Calculated properties

In1 O4 Ta1 in Pnc2, no. 30 / r²SCAN / total-energy difference E − E(ordered P2/c): 29.83 meV per atom
ScTaO4 in Pnc2 / GGA-PBEsol / total-energy difference E − E(ordered P2/c): 15.46 meV per atom